| Formula | System | Method | Remark | Result |
|---|---|---|---|---|
| amorphous Ga2O3 | Ga atom (bonded to 4 O at 1.80 to 1.86 Å), quenched sample no. 7, free of defects | r2SCAN with semicore states | such values missed their lab check; a learned potential made the glass | ⁷¹Ga NMR quadrupolar coupling parameter C_Q -19.1 MHz |
| amorphous indium gallium oxide with an atomic In:Ga ratio of 1:1 | Ga atom (bonded to 4 O at 1.83 to 1.88 Å) (the highest in coupling of 3 such), quenched sample no. 8, free of defects | LAK on r2SCAN geometries | such values missed their lab check; a learned potential made the glass | ⁷¹Ga NMR quadrupolar coupling parameter C_Q 30.9 MHz |
| amorphous indium gallium oxide with an atomic In:Ga ratio of 1:5 | Ga atom (bonded to 4 O; to 5 O without the defect; 2.87 Å from the defect) at interstitial H (charge -1; as a hydroxyl; nearest metals Ga at 2.3 Å, Ga at 2.5 Å, Ga at 2.6 Å, Ga at 2.7 Å and Ga at 2.9 Å) | HSE06 on r2SCAN geometries | such values missed their lab check; a learned potential made the glass; metals trap two of the electrons, and in HSE06 such forms are almost never as stable as charge +1; includes a lasting rearrangement of the glass; the sign means little, as η is near 1 | ⁷¹Ga NMR quadrupolar coupling parameter C_Q 10.0 MHz |
| amorphous indium gallium zinc oxide with an atomic ratio of In:Ga:Zn = 2:3:1 | Ga atom (bonded to 5 O at 1.86 to 2.02 Å), quenched sample no. 6, free of defects | LAK on r2SCAN geometries | such values missed their lab check; a learned potential made the glass | ⁷¹Ga NMR quadrupolar coupling parameter C_Q -11.6 MHz |
| amorphous Ga-Zn oxide (Ga:Zn = 5:1) | Ga atom (bonded to 5 O at 1.91 to 2.05 Å), defect-free, quenched sample 3 | r2SCAN with semicore states | such values missed their lab check; a learned potential made the glass | ⁷¹Ga NMR quadrupolar coupling parameter C_Q 14.0 MHz |
| amorphous indium gallium zinc oxide with an atomic ratio of In:Ga:Zn = 2:1:3 | Ga atom (bonded to 4 O; 2.90 Å from the defect) at an O vacancy holding two H (charge 0; as two H on metals; the missing O was bonded to 2 In and 2 Zn; nearest metals In at 2.2 Å, In at 2.2 Å, Zn at 2.4 Å, Zn at 3.1 Å and Zn at 3.1 Å) | LAK on r2SCAN geometries | such values missed their lab check; a learned potential made the glass | ⁷¹Ga NMR quadrupolar coupling parameter C_Q 19.2 MHz |
| amorphous indium gallium zinc oxide with an atomic ratio of In:Ga:Zn = 4:1:1 | Ga atom (bonded to 4 O at 1.79 to 1.93 Å), quenched sample no. 5, free of defects | r2SCAN with semicore states | such values missed their lab check; a learned potential made the glass | ⁷¹Ga NMR quadrupolar coupling parameter C_Q 27.7 MHz |
| amorphous In-Ga-Zn oxide (In:Ga:Zn = 1:3:2) | Ga atom (bonded to 4 O; 3.67 Å from the defect) at an O vacancy holding one H (charge +1; as H on metal; the missing O was bonded to 2 Ga and 1 Zn; nearest metals Ga at 1.8 Å, Ga at 1.9 Å, Zn at 2.2 Å, Ga at 2.9 Å and Zn at 3.4 Å) | LAK on r2SCAN geometries | such values missed their lab check; a learned potential made the glass | ⁷¹Ga NMR quadrupolar coupling parameter C_Q 10.7 MHz |
| low-density a-InGaZnO4 model with ρ = 4.75 g·cm⁻³ | Ga atom (bonded to 4 O; 3.12 Å from the defect) at an O vacancy (charge +2; the missing O was bonded to 2 Ga and 2 Zn; nearest metals Ga at 1.7 Å, Zn at 2.1 Å, Ga at 2.5 Å, Zn at 2.7 Å and Ga at 3.1 Å) | r²SCAN | such values missed their lab check; a learned potential made the glass; includes a lasting rearrangement of the glass; the sign means little, as η is near 1 | ⁷¹Ga NMR quadrupolar coupling parameter C_Q -8.7 MHz; quadrupolar asymmetry 0.95 |
| amorphous indium gallium zinc oxide with an atomic ratio of In:Ga:Zn = 1:2:1 | Ga atom (bonded to 4 O at 1.81 to 1.90 Å), quenched sample no. 8, free of defects | r2SCAN with semicore states | such values missed their lab check; a learned potential made the glass | ⁷¹Ga NMR quadrupolar coupling parameter C_Q -22.4 MHz |
| amorphous In-Ga-Zn oxide (In:Ga:Zn = 1:4:1) | Ga atom (bonded to 5 O at 1.86 to 2.06 Å), defect-free, quenched sample 6 | r2SCAN with semicore states | such values missed their lab check; a learned potential made the glass | ⁷¹Ga NMR quadrupolar coupling parameter C_Q -16.7 MHz |
| amorphous indium gallium zinc oxide with an atomic ratio of In:Ga:Zn = 10:1:1 | Ga atom (neighbours O at 1.83, 1.84 and 1.85 Å; H at 1.68 Å; nearest metal In at 2.89 Å; 1.68 Å from the defect) at an O vacancy holding two H (charge +2; as one H on metal and a hydroxyl; the missing O was bonded to 2 In and 1 Ga; nearest metals Ga at 1.8 Å, In at 2.0 Å, In at 2.3 Å, In at 3.2 Å and In at 3.5 Å) | r²SCAN | such values missed their lab check; a learned potential made the glass | ⁷¹Ga NMR quadrupolar coupling parameter C_Q 19.5 MHz; quadrupolar asymmetry 0.86 |
| amorphous indium gallium oxide with an atomic In:Ga ratio of 1:2 | Ga atom (bonded to 4 O; 3.84 Å from the defect) at an O vacancy holding one H (charge +1; as H on metal; the missing O was bonded to 1 In and 2 Ga; nearest metals Ga at 1.8 Å, Ga at 1.9 Å, In at 2.1 Å, Ga at 3.0 Å and Ga at 3.3 Å) | LAK on r2SCAN geometries | such values missed their lab check; a learned potential made the glass | ⁷¹Ga NMR quadrupolar coupling parameter C_Q -17.3 MHz |
| amorphous gallium zinc oxide with an atomic Ga:Zn ratio of 1:5 | Ga atom (bonded to 4 O; 2.89 Å from the defect) at an O vacancy holding one H (charge +1; as H on metal; the missing O was bonded to 1 Ga and 2 Zn; nearest metals Zn at 1.7 Å, Zn at 1.8 Å, Ga at 2.9 Å, Zn at 3.0 Å and Zn at 3.5 Å) | HSE06 on r2SCAN geometries | such values missed their lab check; a learned potential made the glass | ⁷¹Ga NMR quadrupolar coupling parameter C_Q -14.2 MHz |
| amorphous indium gallium zinc oxide with an atomic ratio of In:Ga:Zn = 3:1:1 | Ga atom (neighbours O at 1.88, 1.96, 1.96 and 2.01 Å; H at 1.66 Å; nearest metal In at 2.95 Å; 1.66 Å from the defect) at an O vacancy with one H 2.8 Å away (charge -1; as H on metal; the missing O was bonded to 3 In and 1 Ga; the metals nearest to the vacant site are Ga at 1.4 Å, In at 2.0 Å, In at 2.5 Å, In at 3.6 Å and Ga at 3.9 Å) | r²SCAN | such values missed their lab check; a learned potential made the glass; metals trap two of the electrons, and in HSE06 such forms are almost never as stable as charge +1 | ⁷¹Ga NMR quadrupolar coupling parameter C_Q 14.2 MHz; quadrupolar asymmetry 0.30 |
| amorphous indium gallium zinc oxide with an atomic ratio of In:Ga:Zn = 1:1:4 | Ga atom (bonded to 4 O; 3.96 Å from the defect) at an O vacancy with one H 3.0 Å away (charge -1; as H on metal; the missing O was bonded to 1 In and 2 Zn; the metals nearest to the vacant site are In at 1.5 Å, Zn at 1.7 Å, Zn at 2.6 Å, Ga at 3.1 Å and Zn at 3.1 Å) | LAK on r2SCAN geometries | such values missed their lab check; a learned potential made the glass; metals trap two of the electrons, and in HSE06 such forms are almost never as stable as charge +1 | ⁷¹Ga NMR quadrupolar coupling parameter C_Q 21.0 MHz |